First-principles data

Crystal  Space group  Case  Theory  Absorption cross section normalized to the geometric cross section at 1064 nm  Spectral position of the disk resonance [nm]  Absorption efficiency of the disk at resonance
cubic SrVO3  Pm-3m  wavelength: 1064, diameter: 100, height: 30  FDTD  0.32  1414  4.96